Simulation summary

We ran DFT-HSE06 on a Mg–S defect pair (Mg_Al–S_N) in aluminium nitride (charge +1, spin 1/2, about Cs symmetry, nucleus: N with 4 Al at 1.86 to 1.90 Å, 2.96 Å from the atom with the most spin, mean of 2 alike) and found that its nitrogen-14 hyperfine interaction tensor eigenvalue closest to zero is -0.67 MHz, its intermediate-magnitude principal value of the ¹⁴N hyperfine tensor is -0.71 MHz, its largest-magnitude principal value of the ¹⁴N hyperfine tensor is 4.28 MHz and its core polarisation term of the ¹⁴N isotropic HFCC is -1.49 MHz. We ran DFT-HSE06 on As on N's site next to interstitial H in wurtzite GaN (P63mc) (charge 0, spin 1/2, about Cs symmetry, nucleus: N with 4 Ga at 1.94 to 1.95 Å, 4.82 Å from the atom with the most spin, mean of 2 alike) (remark: this charge is never the stable one) and found that its nitrogen-14 hyperfine interaction tensor eigenvalue closest to zero is 3.07 MHz, its intermediate-magnitude principal value of the ¹⁴N hyperfine tensor is 3.08 MHz, its largest-magnitude principal value of the ¹⁴N hyperfine tensor is 3.65 MHz and its core polarisation term of the ¹⁴N isotropic HFCC is -0.12 MHz.